With r2SCAN, we obtain for Hg substituting for Al in YCu2Al3 (P6/mmm) (1 in 18) a substitution energy E_sub of 0.55 eV.
Calculations on a (100) slab of Ca2PdH4 (calcium palladium hydride) (#139) (5.3 Å film) with PBEsol yield a γ_surf of 1.11 J/m².
With r2SCAN+rVV10, we obtain for Sn2SbSe4 (#43) a density of states within about 0.4 eV of the Fermi energy of 0.308 states/eV per atom.
With PBEsol, we obtain for ordered CaZn2Ga1.5Al0.5 (#21) a density of states within about 0.4 eV of the Fermi energy of 0.330 states/eV per atom.
Calculations on a (110) slab of Mg-Zr-Ir-Al compound MgZrIrAl (#216) (11.3 Å film) with PBEsol yield a γ_surf of 1.76 J/m².
With r2SCAN, we obtain for a Mn atom occupying a Fe lattice site (site 2 of 2) in Fe-Pt-Cu compound Fe3Pt4Cu (#123) (16.7% Mn) a density of states within about 0.4 eV of the Fermi energy of 0.599 states/eV per atom, a spin polarization near the Fermi level of -38.24 %, a net spin magnetic moment per cell of 22.24 Bohr magnetons and a largest local magnetic moment (spin contribution) of 3.858 Bohr magnetons.
With HSEsol+SOC, we obtain for In substituting for Al in Ga3AlP2As2 (Amm2) (1 in 4) a calculated largest eigenvalue gap in the neighborhood of the Fermi level of 1.698 eV and a calculated HOMO-LUMO gap of 1.698 eV.
Calculations on a Si atom occupying a Ge lattice site in FeB-type zirconium monogermanide (1 in 16) with PBEsol yield a density of states within about 0.4 eV of the Fermi energy of 0.306 states/eV per atom.
With HSE06+D3(BJ), we obtain for Te substituting for Br in AuSe6Br2 (P-1) (1 in 6) (remark: doubtful: it includes the strain energy of another functional's geometry) a substitution energy E_sub of 0.69 eV.
Calculations on neutral Ca on the Pt site in Ca-Pt-Cu compound Ca2Pt3Cu (#166) (24-atom cell) with r2SCAN yield an average outward displacement of the defect's nearest neighbors of 0.087 angstrom and a largest displacement of a host atom of 0.152 angstrom.
With r2SCAN, we obtain for ordered CuFeCoSn0.5Ge1.5 (#25) (remark: doubtful) a transverse sound velocity vt of the polycrystalline aggregate of 2.871 km s⁻¹ and a Debye temperature derived from elastic moduli of 399.2 K.
With LDA, we obtain for a neutral C monovacancy (site 3 of 3) in ordered Hf0.875Ti0.125C (#12) (32-atom cell) a density of states within about 0.4 eV of the Fermi energy of 0.179 states/eV per atom.
Calculations on a Si atom occupying a Ga lattice site in NaGaTe2 (sodium gallium telluride) (#122) (1 in 8) with r2SCANh yield a calculated largest eigenvalue gap in the neighborhood of the Fermi level of 1.319 eV, a calculated HOMO-LUMO gap of 0.622 eV, a net spin magnetic moment per cell of 1 Bohr magnetons and a largest local magnetic moment (spin contribution) of 0.158 Bohr magnetons.
With PBEsol, we obtain for the Cu-Sn-Bi compound Cu2SnBi (#164) a mean atomic volume of 19.6 Å³ per atom.
With r2SCAN, we obtain for the (100) surface of VBiO3 (Pnma) (8.4 Å film) a largest local magnetic moment (spin contribution) of 1.702 Bohr magnetons.
Calculations on substitutional Au in fcc elemental iron (#225) (1 in 27) with AM05 yield a density of states within about 0.4 eV of the Fermi energy of 1.210 states/eV per atom, a spin polarization near the Fermi level of -59.64 %, a net spin magnetic moment per cell of 68.64 Bohr magnetons and a largest local magnetic moment (spin contribution) of 2.642 Bohr magnetons.
Calculations on a (001) surface slab of Ta-Mo compound Ta3Mo4 (about 11 Å thick ({100} on the underlying cubic axes), with W for the outermost Mo) with LDA yield a density of states within about 0.2 eV of the Fermi energy of 1.544 states/eV per atom.
Calculations on Li4CuNCl2 (Immm) with PBEsol yield an orientationally averaged effective hole mass (harmonic average) of 1.020 m0, a Hill shear modulus of 22.88 GPa, a Young's modulus (Voigt–Reuss–Hill average) of 57.80 GPa, a VRH Poisson's ratio of 0.263 and a polycrystalline longitudinal sound velocity of 5.459 km s⁻¹.
Calculations on the Ti-Ni-Cu compound TiNi5Cu2 (#139) with MACE-MPA-0 (machine-learned potential) yield a Hill shear modulus of 75.29 GPa, a Young's modulus (Voigt–Reuss–Hill average) of 195.9 GPa, an elastic modulus C11 of 220.6 GPa, an elastic modulus C12 of 132.6 GPa, an elastic modulus C13 of 135.6 GPa and an elastic modulus C33 of 227.3 GPa.
Calculations on bichromate of potash (#15) with r2SCANh yield a calculated largest eigenvalue gap in the neighborhood of the Fermi level of 3.924 eV and a calculated HOMO-LUMO gap of 3.924 eV.
Calculations on neutral Sn on the Te site (next to 1 Ca, 3 Pb and 2 Sn) in CaPb2SnTe4 (calcium lead tin telluride) (#10) (32-atom cell) with HSE06 (remark: doubtful: the moment doesn't fit the electron count, so bands are partly filled on this k-mesh) yield a calculated largest eigenvalue gap in the neighborhood of the Fermi level of 0.575 eV, a calculated HOMO-LUMO gap of 0.000 eV, a net spin magnetic moment per cell of 1 Bohr magnetons and a largest local magnetic moment (spin contribution) of 0.186 Bohr magnetons.
Calculations on ordered AlGaSe2Te0.5S0.5 (#1) with HSE06 yield an alloy formation enthalpy from the Pmm2 parent compounds Ga4Se4TeS and Al4Se4TeS of 1.512 meV atom⁻¹.
Calculations on Ti6Bi2P (titanium bismuth phosphide) (#189) with PBEsol yield a density of states within about 0.2 eV of the Fermi energy of 0.925 states/eV per atom, a Hill shear modulus of 48.27 GPa, a Young's modulus (Voigt–Reuss–Hill average) of 127.5 GPa, an elastic modulus C11 of 179.2 GPa, an elastic modulus C12 of 90.03 GPa and an elastic modulus C13 of 95.92 GPa.
Calculations on a (010) slab of trivanadium tetrasulfide (#12) (6.4 Å film) with r2SCAN (remark: not the ground state) yield an IP of 5.08 eV.